Computed values

crystal, space group, case, functional, remark, "equilibrium Ea for Hf-vacancy-assisted diffusion from the ground-state site, Hf-rich [eV]", "Q (V_Hf mechanism, equilibrium, B-rich, from the most stable site) [eV]"
hafnium diboride (HfB2), "P6/mmm, No. 191", "La impurity, Δμi ≤ 0 and vacancy E_f ≥ 0 as the only bounds on the rich limits, no limits from other compounds", PBEsol on r²SCAN geometries, the same calculation in r2SCAN missed its lab check; may not be converged with the cell's size; this route is in doubt, 11.55, 8.31